{"compound": "Ba1 Se2 Zn1 (101) surface", "space_group": "P42/m", "system": "4.3 Å slab", "method": "PBEsol", "ionization energy [eV]": 5.12}
{"compound": "InRhF6", "space_group": "C2/m", "system": "sheet, 2 layers", "method": "HSE06+D3", "ionization energy [eV]": 8.97}